DFT-r2SCAN run on BiInNb₂Rh₂ [I4̄2d] finished: electron band mass = 0.33 mₑ
DFT-r2SCAN run on MgH4C4O6 [I222] finished: electron band mass = 3.90 mₑ